DFT results

[DFT-HSE06] C DB backed by three Si atoms near the interface of SiO2 with the polar faces of 4H-SiC, interface model 3, 1.0 Å from the SiO2/4H-SiC(000-1) C-face interface (interface 2), on the 4H-SiC side (remark: one site in one model; shallow levels aren't counted): thermodynamically stable charge state with EF at the 4H-SiC valence band maximum = 0.00 e, q(EF = EC), 4H-SiC = -1 e